Calculated properties

r2SCAN+rVV10 run on 1T-germanium ditelluride finished: mass per unit volume = 6.39 g/cm^3, energy above the convex hull of competing phases = 128 meV/atom, cohesive energy = 2.92 eV per atom, total DOS at the Fermi energy = 0.61 per eV per atom